Computed values

BaYPb intermetallic (I4/mmm) / GAM / calculated band gap: 0.00 eV
Ba3As2Sb (P-62m) / B1WC / calculated band gap: 0.94 eV
C5H4N2O3Te2 (P-1), at 2 GPa / HSE06+D3 / calculated band gap: 2.14 eV
TiCo8 intermetallic (I4/mmm), -1.6% uniaxial deformation along [001] / PBEsol+DMFT / calculated band gap: 0.00 eV
WTiSi2 (tungsten titanium silicide) (Pmn21), (010)-plane biaxial strain: -3.6% / LDA / calculated band gap: 0.00 eV
PbBi2Te2Se2 (P2/m), -1.5% uniaxial deformation along [100] / HSE / calculated band gap: 0.74 eV
Sn7S5SeTe (R3m), cell parameters taken from Pb7S5SeTe / HSE / calculated band gap: 0.54 eV
Sr2CoZnO2S2 (P3m1) / TPSS / calculated band gap: 1.00 eV
LaInH6 (lanthanum indium hydride) (R-3m), cell parameters taken from LaRhH6 / HSE / calculated band gap: 0.00 eV
Ti2CuAl3 intermetallic (P63/mmc), +1.2% shear deformation between [11-20] and [0001] / HSE / calculated band gap: 0.00 eV
ScHfP (P4/nmm) / HSEsol / calculated band gap: 0.00 eV
LaPd3B (Pm-3m) / r²SCAN / calculated band gap: 0.00 eV
CmO2 (Fm-3m) / PBEsol+SOC (remark: doubtful) / calculated band gap: 0.00 eV
RuCuAl4 intermetallic (P4/mmm), (001)-plane biaxial strain: +2.25%, cell clamped out of plane / r²SCAN / calculated band gap: 0.00 eV
C10H10AuN2Se8 (P-1) / GW (G0W0 from r²SCAN) / calculated band gap: 0.59 eV
TiRh3 intermetallic (Pm-3m), +5.4% shear deformation between [110] and [001] / r²SCAN / calculated band gap: 0.00 eV; vs lab value: unstrained TiRh3 (Pm-3m): band gap = 0 eV (a metal, no gap)
MnTiF6 (Fm-3m), -1.5% biaxial strain in the (111) plane, other dimensions held / HSE / calculated band gap: 3.36 eV
Mn2Hf2CSi2 (I4/mmm) / GGA-PBEsol / calculated band gap: 0.00 eV
WInOBr4 (C2/m), (100)-plane biaxial strain: -3% / rev-vdW-DF2 / calculated band gap: 0.00 eV
AgCu3 intermetallic (Pmmn) / MS-B86bl / calculated band gap: 0.00 eV
Nb4Ge3 (niobium germanide) (I4/mmm) / r²SCAN / calculated band gap: 0.00 eV
Pb4Sn4Se2Te3S3 (Pm) / vdW-DF3-opt1 (remark: doubtful: the gap is so narrow that the bands may be crossed or inverted) / calculated band gap: 0.08 eV
Hf2PtS2Se4 (Cm), -1% uniaxial strain along [001] / HSE06+D3(BJ) / calculated band gap: 1.46 eV
AgInTe2 (silver indium ditelluride) (I-42d), under 2 GPa pressure / HSE12 / calculated band gap: 1.36 eV; vs lab value: AgInTe2 (I-42d) at ambient pressure: band gap = 0.93 eV
V2Mn3CoSi2 (R3m) / r²SCAN+rVV10 / calculated band gap: 0.00 eV
Sr2CuZn2Sb3 (P63/mmc) / r²SCAN / calculated band gap: 0.00 eV
MgCdZnHgTe4 (Pmm2), +2% axial strain along [010] at fixed cross-section / PBEsol+D3 / calculated band gap: 0.63 eV
Ag2Al2STe3 (P1) / PBEsol+D3(BJ) / calculated band gap: 1.10 eV
Ag4CuIn3 intermetallic (P3m1), (11-20)-plane biaxial strain: -0.8% / optB88-vdW / calculated band gap: 0.00 eV
SrPbMo2O8 (strontium lead molybdenum oxide) (I-4), cell parameters taken from CaPbMo2O8 / DD-RSH-CAM / calculated band gap: 4.93 eV
Ba4Au2BiP (Pmmm), +1.12% shear strain between [001] and [010] / GGA-PBEsol / calculated band gap: 0.00 eV
HgAl2Po4 (I-4), +1% biaxial strain in the (001) plane / HSE12s / calculated band gap: 0.87 eV